DFT results

La$_2$RuOs$_3$ (#166), (10$\bar{1}$1) face; r2SCAN+rVV10; work function: 2.65 eV
Tc$_5$Si$_3$ (#140), (321) face; DFT-r2SCAN; work function: 4.58 eV
MgAuGa (#62), (100) face; DFT-r2SCAN; work function: 3.58 eV
TlGeTe$_2$ (#140), (111) face; r2SCAN+rVV10; work function: 4.15 eV
MnCo$_2$Ga$_4$ (#123), (111) face; DFT-r2SCAN; work function: 4.32 eV
Sc$_2$SbO$_2$ (#139), (101) face; DFT-r2SCAN; work function: 4.19 eV
Cs$_2$Au$_3$ (#71), (100) face; r2SCAN+rVV10; work function: 2.39 eV
Cu$_9$Zn$_7$Ga$_2$ (#162), (11$\bar{2}$0) face; DFT-r2SCAN; work function: 4.41 eV
CaZn$_2$ (#194), (10$\bar{1}$1) face; DFT-r2SCAN; work function: 2.68 eV
AcPtSb (#194), (0001) face; DFT-r2SCAN; work function: 2.04 eV
B19 WIr, (100) face; DFT-r2SCAN; work function: 4.99 eV
Ir2Pt3P10 (Pc), (010) surface; DFT-r2SCAN; work function: 5.25 eV
Li2InAl (Pmma), (100) surface; DFT-r2SCAN; work function: 4.05 eV
HfTaCN (#164), (10$\bar{1}$2) face; DFT-r2SCAN; work function: 3.66 eV
MgPd2Sn (Fm-3m), (110) surface; DFT-r2SCAN; work function: 4.33 eV
CrB2 (P63/mmc), (10-10) surface, no spin; DFT-r2SCAN; work function: 4.20 eV; vs observed: CrB2 (P6/mmm): work function = 3.36 eV
HfZrCu (#69), (111) face; DFT-r2SCAN; work function: 3.61 eV
PbIn$_8$O$_8$ (#225), (210) face; DFT-r2SCAN; work function: 4.06 eV
Ti5RhSb3 (P63/mcm), (10-10) surface; DFT-PBEsol; work function: 4.24 eV
C49 ZrSi$_2$, (021) face; DFT-r2SCAN; work function: 4.82 eV; vs observed: ZrSi2 (Cmcm): work function = 3.9 eV
CaCu$_2$Ga (#62), (101) face; DFT-r2SCAN; work function: 2.79 eV
Ba$_2$Zn (#139), (107) face; r2SCAN+rVV10; work function: 2.51 eV
MgHfB$_4$ (#191), (0001) face; DFT-r2SCAN; work function: 3.52 eV
AgCd$_3$ (#59), (001) face; DFT-r2SCAN; work function: 4.02 eV